Task: estimate the PET-OMAD, anharmonic (SCPH), static frequency at 300 K (on a structure that the potential relaxed and DFT didn't) result for the lithium cadmium antimonide LiCdSb (#186) (temperature: 300).
Answer: static frequency of the lowest Γ-point optical phonon at 300 K from SCPH with a machine-learned potential 43 1/cm

Task: estimate the PET-OMAD, anharmonic (SCPH), static frequency at 300 K, on a structure that the potential relaxed and DFT didn't result for the barium magnesium silicide BaMgSi (#129) (temperature: 300).
Answer: static frequency of the lowest Γ-point optical phonon at 300 K from SCPH with a machine-learned potential 72 1/cm

Q: What does PET-MAD, anharmonic (SCPH), static frequency at 300 K, on a structure that the potential relaxed and DFT didn't give for the thorium zirconium fluoride ThZrF8 (#81) (temperature: 300)?
A: The static frequency of the lowest Γ-point optical phonon at 300 K from SCPH with a machine-learned potential is 69 1/cm.

Task: estimate the PET-OMat, anharmonic (SCPH), static frequency at 300 K, on a structure that the potential relaxed and DFT didn't result for BeSrPF (#129) (temperature: 300).
Answer: static frequency of the lowest Γ-point optical phonon at 300 K from SCPH with a machine-learned potential 103 1/cm

Task: estimate the PET-OMAD, anharmonic (SCPH), static frequency at 300 K, on a structure that the potential relaxed and DFT didn't result for ScSr2AsO6 (#225) (temperature: 300).
Answer: static frequency of the lowest Γ-point optical phonon at 300 K from SCPH with a machine-learned potential -21 1/cm

Q: What does PET-OMAD, anharmonic (SCPH), static frequency at 300 K, on a structure that the potential relaxed and DFT didn't give for Mo2NH (#166) (temperature: 300)?
A: The static frequency of the lowest Γ-point optical phonon at 300 K from SCPH with a machine-learned potential is 213 1/cm.

Task: estimate the PET-OMAD, anharmonic (SCPH), static frequency at 300 K (on a structure that the potential relaxed and DFT didn't) result for the cesium rubidium sodium arsenide Cs2RbNa3As2 (#166) (temperature: 300).
Answer: static frequency of the lowest Γ-point optical phonon at 300 K from SCPH with a machine-learned potential 27 1/cm

Q: What does PET-OMAD, anharmonic (SCPH), static frequency at 300 K (on a structure that the potential relaxed and DFT didn't) give for Na5LiBi2 (Pmm2) (temperature: 300)?
A: The static frequency of the lowest Γ-point optical phonon at 300 K from SCPH with a machine-learned potential is 48 1/cm.

Q: What does PET-MAD, anharmonic (SCPH), static frequency at 300 K, on a structure that the potential relaxed and DFT didn't give for ThAl2 (P6/mmm) (temperature: 300)?
A: The static frequency of the lowest Γ-point optical phonon at 300 K from SCPH with a machine-learned potential is 186 1/cm.

Task: estimate the PET-OMAD, anharmonic (SCPH), static frequency at 300 K (on a structure that the potential relaxed and DFT didn't) result for the lead chloride PbCl2 (#225) (temperature: 300).
Answer: static frequency of the lowest Γ-point optical phonon at 300 K from SCPH with a machine-learned potential 70 1/cm

Task: estimate the PET-OMAD, anharmonic (SCPH), static frequency at 300 K (on a structure that the potential relaxed and DFT didn't) result for the cesium calcium bromide CsCaBr3 (#221) (temperature: 300).
Answer: static frequency of the lowest Γ-point optical phonon at 300 K from SCPH with a machine-learned potential 37 1/cm

Task: estimate the PET-OMAD, anharmonic (SCPH), static frequency at 300 K (on a structure that the potential relaxed and DFT didn't) result for LiCaI3 (R-3c) (temperature: 300).
Answer: static frequency of the lowest Γ-point optical phonon at 300 K from SCPH with a machine-learned potential -43 1/cm